Computed values

Within RPBE//r2SCAN+rVV10, the reaction Hf* + 4 F* + HCl(g) → Hf vacancy + HfF3Cl(g) + HF(g) at a top Hf atom (originally bonded to already come out onto the surface, 6.3 Å from its site, and has 6 F) on fluorinated (-111)-oriented slab of monoclinic HfO2 with 18.3 × 10¹⁴ fluorine atoms per cm² (reconstructed surface, 1.31 nm² cell) (remark: r2SCAN+rVV10 missed its lab check on which materials etch; the surface has many rebuilt forms, and lower ones may exist; the surface is metastable, as it has a lower form) is found to have an overall reaction energy per atom removed of 1.25 eV.

Within r²SCAN, an O atom (bonded to 2 In and 2 Zn; 2.83 Å from the defect) at an O vacancy (charge 0; the missing O was bonded to 1 In, 1 Ga and 2 Zn; nearest metals Ga at 1.8 Å, In at 2.3 Å, Zn at 2.5 Å, Zn at 2.5 Å and Zn at 3.2 Å) in amorphous InGaZnO4 (remark: not checked against measurements; a learned potential made the glass; with the core hole its sign may differ) is found to have an initial-state O 1s binding-energy shift (relative to its element's mean in the defect-free film) of 0.63 eV and an initial-state O 1s binding-energy shift (relative to the same atom without the defect) of 0.18 eV.

Within r2SCAN + SOC, SrZn11 (I41/amd) (r2SCAN structure) is found to have a mean Fermi velocity of 8.65 ×10⁵ m/s.

an isolated neutral P–Mo atom pair (spin-polarized (unrestricted), lowest state found) was studied in scalar-relativistic ωB97M-V (remark: unlike r2SCAN's), where its net number of unpaired spins (0.2 Å apart) equals 1.

the Al(CH3)2Cl···CH3 pre-reaction complex for gas-phase abstraction leading to Al(CH2)(CH3)Cl + CH4 (spin doublet) was studied in PW6B95-D3(BJ)//ωB97X-D3(BJ) (remark: not checked against measurements), where its enthalpy at 298 K relative to the separated reactants equals -33.3 kJ/mol.

Within r²SCAN, hydrogen interstitial at the Σ5 (310)[001] symmetric tilt GB in RuAl (CsCl structure type) (areal solute density 1/0.84 nm⁻²) (remark: not checked against measurements) is found to have a Rice-Wang change in the work of separation per solute atom (negative if embrittling) (solute left where the cleavage finds it) of -0.64 eV, a change in the work of separation per area (solute left where the cleavage finds it) of -0.12 J/m² and a free-surface segregation energy from an interstitial site in bulk RuAl (negative if bound) (solute left where the cleavage finds it) of -1.10 eV.

Within RPBE//rev-vdW-DF2, NH2/Mo(110) with 1.1 preadsorbed C6H5C2H5 per nm² (1.75 nm² cell, PhEt: ethylbenzene) (remark: the same calculation in rev-vdW-DF2 missed its lab check on clean surfaces) is found to have a formation energy (against NH3(g) and H2(g)) of -0.67 eV.

Within B2GP-PLYP-D3(BJ)//ωB97X-D3(BJ), the gas-phase dissociative electron attachment e⁻ + AlBr3(NCMe) → AlBr2(NCMe) + Br⁻ (NCMe: acetonitrile) (remark: not checked against measurements) is found to have a thermochemical threshold energy at 0 K of 1.30 eV.